The (101) surface plane of SnAu2Sr3 (space group P4/mmm, No. 123) (7.2 Å film) was studied in SOGGA, where its work function equals 3.11 eV.